formula & space group & theory & result \\
\hline
VGeAs & P4/nmm & r²SCAN & bare intraband plasma frequency ħω_p 1.86 eV; lowest bare plasma energy over all polarisations 1.80 eV; lowest plasmon frequency 20.10 eV; solar absorptance at zero transmittance 49 %; visible light transmittance of a 10 nm film 16 %; energy width ΔE of the hyperbolic window 0.00 eV \\
C7H13FeNO9 & P-1, No. 2 & r²SCAN+U+rVV10 & formation energy relative to the convex hull 100 meV atom⁻¹; ρ_calc 1.95 g/cc \\
Zn2Pd4La3 & C2/m, No. 12 & r²SCAN & 46 component of the elastic stiffness tensor in Voigt notation 2.8 GPa \\
OsCuSr2O6 & I4/m, No. 87 & r²SCAN & copper site moment -0.58 Bohr magnetons; osmium site moment 0.82 Bohr magnetons \\
Hg3Gd & P63/mmc, No. 194 & r²SCAN & electronic density of states N(EF) with SO coupling 0.51 per eV per atom \\
ZnPt3Sr4 & Pmm2, No. 25 & r²SCAN & nearest-neighbour bond length d(Pt–Zn) 2.54 Å; NN Pt–Pt separation 2.81 Å; nearest-neighbour bond length d(Sr–Pt) 3.08 Å \\
Mn6VGe & P4/mmm, No. 123 & r²SCAN & V 3d contribution to N(EF) in states per eV per V atom 0.47; Mn 3d contribution to N(EF) in states per eV per Mn atom 0.67; Ge 4s contribution to N(EF) in states per eV per Ge atom 0.032; Ge 4p contribution to N(EF) in states per eV per Ge atom 0.17 \\
hexagonal ErSi2 & - & r²SCAN & NN Si–Si separation 2.34 Å; nearest-neighbour bond length d(Er–Si) 3.05 Å \\